## chalcopyrite CuInTe<sub>2</sub>, (110) facet, 4.5 Å film
DFT-r2SCAN results
surface formation energy: 0.31 J/m2

## beta-MoB2 [R-3m], (11-20) surface, 9.1 Å film
DFT-PBE results
surface formation energy: 3.03 J/m2

## tungsten molybdenum silicide (W<sub>3</sub>MoSi<sub>8</sub>) [Cmmm], (010) facet, 3.9 Å film
MACE-MPA-0 (machine-learned potential) results
surface formation energy: 2.19 J/m2

## intermetallic TiMoRe<sub>2</sub> [Fm-3m], (110) facet, 11.0 Å film
DFT-PBE results
surface formation energy: 3.03 J/m2

## barium manganese phosphide (BaMn<sub>2</sub>P<sub>2</sub>) [I4/mmm], (101) facet, 10.8 Å film
DFT-PBEsol results
surface formation energy: 1.40 J/m2

## iron zirconium silicide (Fe<sub>2</sub>ZrSi<sub>2</sub>) [I4/mmm], (100) facet, 5.7 Å film
DFT (LDA) results
remark: doubtful: it includes the strain energy of another functional's geometry
surface formation energy: 3.12 J/m2

## zinc hafnium tin oxide (Zn<sub>2</sub>HfSnO<sub>6</sub>) [P2<sub>1</sub>/c], (010) facet, 5.4 Å film
DFT (LDA) results
remark: doubtful: it includes the strain energy of another functional's geometry
surface formation energy: 1.61 J/m2

## TiMnGa2 [Pmmm], (110) surface, 8.8 Å film
DFT (LDA) results
remark: doubtful: it includes the strain energy of another functional's geometry
surface formation energy: 1.71 J/m2

## InGaAl2N4 [P3m1], (11-20) surface, 6.5 Å film
DFT-PBE results
surface formation energy: 1.51 J/m2

## Ba2N [R-3m], (10-11) surface, 10.1 Å film
PET-OMAD-S (machine-learned potential) results
surface formation energy: 0.16 J/m2

## Pb3SSeTe(11-20) surface [P3m1], film 4.4 angstroms in thickness
PET-MAD-S 1.6 (machine-learned potential) results
surface formation energy: 0.21 J/m2

## zirconium oxide (ZrO<sub>2</sub>) [P4<sub>2</sub>/nmc], (100) facet, 7.2 Å film
SevenNet-0 (machine-learned potential) results
surface formation energy: 0.91 J/m2
expt.: ZrO2 (tetragonal, P42/nmc): mean surface energy = 0.9 J/m² (nanostructure, surface enthalpy, nanocrystalline samples, area from XRD crystallite size, oxide melt solution calorimetry)